{"compound": "4H-carborundum", "system": "N interstitial paired with C-site N, on the quasi-cubic site of C, net spin 1 μB at charge +1 and 0 μB at charge 0, in a metastable form at charge 0", "method": "HSE06", "remark": "it has rearranged away from the named sites", "trap level E_t − E_v (1+/0) [eV]": 1.53, "trap depth E_c − E_t (1+/0) [eV]": 1.62}
{"compound": "monolayer of WS2", "system": "one impact of a neutral 25 eV Ar atom, incident along the normal, aimed at a point 0.1 Å from the middle of the widest gap between the top atoms, on a line that passes 1.73 Å from S at the top and 1.87 Å from S at the top, slab at 0 K", "method": "r²SCAN molecular dynamics", "remark": "one trajectory, not a mean", "largest depth attained by Ar along the inward normal from the uppermost host atom (negative above it) [angstrom]": 0.42, "shortest distance reached between the projectile and any sulfur atom [angstrom]": 2.01, "shortest distance reached between the projectile and any tungsten atom [angstrom]": 2.23, "highest single-atom sulfur recoil energy in the target [eV]": 2.26, "highest single-atom tungsten recoil energy in the target [eV]": 1.45}
{"compound": "Ce-alloyed polar Pca2₁ Hf0.5Zr0.5O2 with Ce on 6.25% of cation sites", "system": "clamped to the polar phase's (001) plane at +3% biaxial strain, in its own lowest orientation, one quasi-random Hf15Zr15Ce2O64 cell", "method": "LDA", "remark": "not checked against measurements", "minimum pseudocubic lattice parameter [angstrom]": 4.919, "intermediate pseudocubic lattice parameter [angstrom]": 5.175, "max(a_pc, b_pc, c_pc) [angstrom]": 5.371}
{"compound": "Ge(100)-2×1 saturated with one OH and one H per dimer (OH groups aligned on one side of the row)", "system": "band of the bend of OH bonded to Ge (the higher in wavenumber of 2 such; one mode per cell) at the reacting site after the step O-H* + Hf(NEtMe)4 → O-Hf(NEtMe)3* + HNEtMe, 1.3 nm² cell", "method": "rev-vdW-DF2", "remark": "not checked against measurements; the product may have lower forms", "infrared intensity I_⊥ (per cell, field perpendicular to the surface plane) [km/mol]": 10}